Simulation summary

the (001) RaAg₂SnSe₄ surface [I222] (slab thickness = 8.5 Å) was studied in DFT (PBEsol), where its IP equals 5.05 eV.

Within HISS+SOC, the (112̄0) Th₂N₂S surface [P3̄m1] (slab thickness = 4.0 Å) is found to have an IP of 4.70 eV.

Within DFT (PBEsol), the (001) BaTiO₃ surface [C2/m] (slab thickness = 6.0 Å) is found to have an IP of 5.78 eV.

the (112̄0) In₄GaAsSb₄ surface [R3m] (slab thickness = 9.0 Å) was studied in HSE06 hybrid DFT, where its IP equals 4.98 eV.

Within DFT (PBEsol), the (11-20) surface of Cd2SSe [P3m1] (6.3 Å film) is found to have an IP of 5.94 eV.

Within DFT-LDA, a film, in (110) orientation, of PbZrF₆ (t ≈ 9 Å, outermost F atoms replaced with H) is found to have an IP of 6.03 eV.

Within rev-vdW-DF2, the (100) CaAg₂SiSe₄ surface [I222] (slab thickness = 3.5 Å) is found to have an IP of 5.91 eV.

Within rVV10, a two-dimensional structure of ScSe₂ [P1̄] (2-layer-thick film) is found to have an IP of 6.16 eV.